DFT results

| compound | functional | formation energy E_f relative to the atom in bulk crystalline Si [eV] |
|---|---|---|
| Ge hopping along O-Si⁴⁺-O at a Si(110)/SiO2 interface, model D (around 16: Si-O-Si 129° and 152°) | r²SCAN (CP2K, relaxed) | 3.49 |
| Li migration along O-Si⁴⁺-O at the Si(001)/SiO2 interface under -1.5% strain (model B, around site 12, Si-O-Si angles 138° and 133°) | HSE06 | -0.37 |
| arsenic jump along the Si(II)–O–Si(II) bridge at the interface between Si(110) and SiO2 (model A, across 24, Si–O–Si bond angle 146°) | r²SCAN (VASP, on a learned potential's structure, spin orbit: False) | 5.21 |
| Si diffusion step along Si⁰–Si²⁺–O in SiO2/Si(110) interface model D (entry 25, d(Si–Si) = 2.35 Å, ∠Si–O–Si = 134°) | HSE06 (VASP, on a learned potential's structure, mesh: 2) | 2.69 |
| S hopping along O-Si⁴⁺-S(for O) in amorphous SiO2, model B (around 70: Si-O-Si 132° and 141°) | HSE06 | 1.37 |